Compound; Symmetry; Case; Functional; Remark; Mean electron mass [electron masses]; experimental value
tetragonal CaIn2Se4; I-4, No. 82; -; DFT-PBEsol; -; 0.19; -
Ga2SeS; P63mc; -1% biaxial strain in the (0001) plane; PBEsol+D3(BJ); -; 0.47; -
MgCdZn2O4; Pmm2; -; DFT-PBE; -; 0.15; -
In3Ga4AlSe8; P3m1; +2% uniaxial strain along [1-100]; PBE+D3(BJ); -; 0.09; -
LiCuH2; I-42d; -; optB88-vdW; -; 0.63; -
tetragonal AlAs3Ga2; I-4m2, No. 119; -; DFT-r2SCAN; -; 0.08; -
monoclinic AlN4Sc2Y; Cm, No. 8; +1.5% biaxial strain in the (100) plane, other dimensions held; DFT-PBEsol; -; 0.26; -
Mg3SeTe2; Imm2; -; DFT-PBEsol; -; 0.18; -
InGaAlP3; Imm2; +3% biaxial strain in the (001) plane; DFT-PBE; -; 0.17; -
Mg4Ga2O7; P63/mmc; -; r²SCAN+rVV10; -; 0.31; -
trigonal C6Si5Sn; P3m1, No. 156; -2.4% biaxial strain in the (0001) plane, other dimensions held; PBE+D3; -; 0.50; -
cubic HfO6Pb2Zr; Fm-3m, No. 225; -; DFT-r2SCAN; -; 0.29; -
alpha-quartz silicon dioxide; P3221, No. 154; at 4 GPa; optB88-vdW; -; 0.49; SiO2 (amorphous): electron mass = 0.5 m_e (film, tunnelling effective mass, thermally grown thin oxide, Fowler-Nordheim tunnelling)
orthorhombic GeLi8O8Si; Amm2, No. 38; -; PBE+D3; -; 0.64; -
monoclinic Ga3LuO6; Cm, No. 8; +2.4% biaxial strain in the (010) plane, other dimensions held; DFT-PBE; -; 0.25; -
In2BN3; P63mc; -; mBJ; -; 0.18; -
cubic Ba2BiO6Ta; -; +3% uniaxial strain along [111], other dimensions held; DFT-PBE; -; 0.55; -
Sn3S4Se2; P3m1; -; rev-vdW-DF2; -; 0.35; -
zinc-blende InP; F-43m; -1% biaxial strain in the (001) plane; SCAN; -; 0.06; unstrained InP (zincblende, F-43m): electron mass = 0.077 m_e (300 K)
BaSrHfZrO6; P2/m; -; RPBE; doubtful: the result may have an error that comes from the set-up or the analysis; 0.52; -
spinel cadmium aluminate; -; -; r²SCAN+D3(BJ); -; 0.33; -
monoclinic Al4GaInN6; Cm, No. 8; +1.6% biaxial strain in the (100) plane; DFT (LDA); -; 0.26; -
arsenopyrite (iron sulfarsenide); -; -2% biaxial strain in the (100) plane; DFT (LDA); -; 2.38; -
LiBr; Fm-3m; on the lattice of LiCl; DFT (LDA); -; 0.30; -
monoclinic BiISb; Cm, No. 8; -; r²SCAN+D3(BJ); doubtful: the gap is so narrow that the bands may be inverted; 0.27; -
orthorhombic NbO5Ta; Pmn21, No. 31; -; DFT (LDA); -; 0.52; -
orthorhombic CdMg2O5Zn2; Imm2, No. 44; -; DFT-PBEsol; -; 0.21; -
tetragonal GeSc2Se2Te2; I-4m2, No. 119; -2.4% biaxial strain in the (001) plane; DFT-PBE; doubtful: the gap is so narrow that the bands may be inverted; 0.44; -
tetragonal AuO4Re; I41/a, No. 88; -; DFT-PBE; doubtful; 0.91; -
tetragonal HfO8Zr3; I-42m, No. 121; -1.5% biaxial strain in the (110) plane; DFT-PBEsol; -; 0.76; -
tetragonal AlGa7P8; P-4m2, No. 115; +1.2% biaxial strain in the (001) plane; r²SCAN+D3(BJ); -; 0.33; -
ferroelectric lithium tantalate; R3c, No. 161; +2.4% biaxial strain in the (11-20) plane, other dimensions held; DFT-PBEsol; -; 0.82; -